DFT results

According to HSE, Cd4As2IF [I-42m] has a calculated energy gap of 0.89 eV. According to r²SCAN, Ag2TaXeF11 [C2/c] has an E_f of -2.03 eV atom⁻¹.